First-principles data

optPBE-vdW run on Fe₂Co (P6̄m2), Pd substituting for Co, 1 out of 18 (remark: doubtful: it includes the strain energy of another functional's geometry) finished: energy of substitution = 1.3 eV
PBEsol run on RhNiCuGa (F4̄3m) (remark: without LO-TO splitting) finished: highest phonon wavenumber at q = 0 (without LO–TO splitting) = 244 cm⁻¹
r²SCAN run on Cd₂HgTe₃ (010) surface (Cmc2₁), d_slab = 11.9 Å finished: E_vac − E_CBM = 4.1 eV
PBEsol run on Ag₃BrI₂ (010) surface (Imm2), d_slab = 13.5 Å finished: ionization energy = 5.8 eV
HSE06 run on Pb₃SnS₄ (010) surface (C2/m), d_slab = 6.2 Å (remark: doubtful: it includes the strain energy of another functional's geometry) finished: surface energy = 0.5 J m⁻²
HSE06 run on Y₂Pt₃AuAl₄ (P4̄m2), Cu substituting for Pt (4-fold site), 1 out of 12 finished: DOS near EF (about ±0.4 eV) = 0.474 states/eV per atom
optB88-vdW run on HfSn₃S₅Se₃ (Pm), two-dimensional crystal, 1L finished: E_vac − E_CBM = 5.9 eV
PBEsol+DMFT run on NiIn₂SnO₆ (R3), neutral In self-interstitial, 40 atoms per supercell finished: maximum long-time d-shell magnetic moment in the paramagnetic phase = 1.907 μB, largest instantaneous d-electron local moment = 1.941 μB
HSE06 run on Ga₃B₄P₇ (I4̄m2) finished: lattice parameter a = 3.438 Å, c-axis length = 35.52 Å
r²SCAN+D3(BJ) run on BeZn₂Se₂Te (112̄0) surface (P3m1), d_slab = 6.0 Å finished: E_vac − E_CBM = 3.7 eV
r²SCAN+D3(BJ)-ATM run on In₂S₃ (Cmc2₁), two-dimensional crystal, 1L finished: computed energy band gap = 2.3 eV; vs experimental value: bulk In2S3 (β, I41/amd): band gap 2.0 eV
LDA run on FeNi₃B₂ (Fmm2) finished: DOS near EF (about ±0.4 eV) = 0.815 states/eV per atom, spin polarization near the Fermi level = -22.86 %, max. atomic spin moment ms = 1.582 μB
r²SCAN run on GaAl2As3 (Pm), Zn substituting for Al (site 4 of 4), 12.5% Zn finished: lattice parameter a = 6.924 Å, b lattice parameter = 4.002 Å, c-axis length = 9.863 Å, average distance from the dopant site to its 4 nearest neighbors = 2.448 Å, volumetric strain based on volume per atom = -0.242 %
HSE06 run on RuRh₄Al₅ (101) surface (P4/mmm), d_slab = 8.7 Å finished: DOS near EF (about ±0.2 eV) = 0.267 states/eV per atom
r²SCAN+SOC run on BaCa3Pd8 (P3m1), neutral N interstitial, 36-atom cell finished: DOS near EF (about ±0.4 eV) = 0.392 states/eV per atom
HSE06 run on Sc₃As₂S (010) surface (Immm), d_slab = 8.0 Å finished: E_vac − EF = 3.3 eV
PBEsol run on WRu2Si, (110) film, about 8 Å thick (on the ordered crystal's own axes), with Fe for the outermost Ru finished: DOS near EF (about ±0.2 eV) = 0.898 states/eV per atom, spin polarization near the Fermi level = -40.07 %, max. atomic spin moment ms = 1.608 μB
PET-OMat-S (machine-learned potential) run on SrPtGa₃ (100) surface (I4mm), d_slab = 8.7 Å finished: surface energy = 0.7 J m⁻²
r²SCAN run on hexagonal RhB (101̄0) surface, d_slab = 5.8 Å finished: DOS near EF (about ±0.2 eV) = 0.198 states/eV per atom
PBEsol run on ordered LuTa₀.₅Nb₀.₅O₄ (C2) finished: formation energy per atom = -3.3 eV/atom
r²SCAN run on LaYSbTe (R3m), Pb substituting for Sb, 1 out of 7 finished: lattice parameter a = 4.500 Å, c-axis length = 22.11 Å, average distance from the dopant site to its 6 nearest neighbors = 3.140 Å, volumetric strain based on volume per atom = 0.431 %
PBEsol run on MgPbSe₂ (P1̄), neutral vacant Se site (next to 2 Mg and 4 Pb), 32 atoms per supercell finished: computed largest energy gap near the Fermi level = 0.490 eV, computed energy of the lowest unoccupied state relative to the highest occupied state = 0.490 eV
r²SCAN run on Ra2BiSb3O12 (C2) finished: density = 6.665 g/cm³, nearest-neighbor distance averaged over all atoms = 2.093 Å, lattice parameter a = 13.12 Å, b lattice parameter = 9.388 Å, c-axis length = 5.407 Å, interaxial angle β in the conventional cell = 114.3 °
HSE06 run on LaRhSi₂ (001) surface (Cmcm), d_slab = 4.2 Å (remark: doubtful: it includes the strain energy of another functional's geometry) finished: surface energy = 1.4 J m⁻²
r²SCAN run on Hf5VAg4 (Cmmm) finished: V/N = 19 Å3/atom
PET-OMat-S (machine-learned potential) run on BaCa2Mg (P4mm), (110) surface, 11.6 Å film finished: surface energy = 0.3 J m⁻²
r²SCAN run on tetragonal zircon BiVO4 (I41/amd), Hf substituting for Bi, 1 in 6 finished: net magnetic moment of the simulation cell (spin only) = 1 μB, max. atomic spin moment ms = 0.317 μB
PBEsol run on LaRhCuZn (R3m) finished: DOS near EF (about ±0.4 eV) = 0.489 states/eV per atom
r²SCAN run on Na₂CuF₄ (010) surface (P2₁/c), d_slab = 4.6 Å finished: surface energy = 0.4 J m⁻²
HSE06 run on V₂Pd₃Au₃ (Fmmm) finished: net magnetization = 0.7 μB/atom
r²SCAN run on ordered LaIr₂As₀.₅P₁.₅ (P4̄m2), neutral vacant Ir site (site 3 of 3), 30 atoms per supercell finished: average displacement of first-nearest-neighbor atoms away from the defect site = 0.029 Å, largest host-atom relaxation distance = 0.239 Å
BEEF-vdW run on Zr₆GeSb₂ (P6̄2m) finished: DOS near EF (about ±0.2 eV) = 0.446 states/eV per atom